Computed values

formula & system & functional & remark & outward kinetic energy left to the HfS2 once it has escaped (estimated after a recoil of 17.59 eV) [eV] & outward kinetic energy left to the HfS2 once it has escaped (estimated after a recoil of 28.92 eV) [eV] \\
\hline
reconstructed bare monoclinic HfO2(001) with O then replaced by S at 8.5 per nm² & recoil ejection of HfS4 from the surface, kick along the outward normal to the group HfS4 as a whole with ligands that it shared with its neighbours, which has 2 Hf-O and 7 S-Hf bonds to the surface and whose Hf lies 1.38 Å below the highest atom, 1.06 nm² cell at 0 K & r2SCAN molecular dynamics & not checked against measurements & 0.55 & 11.77 \\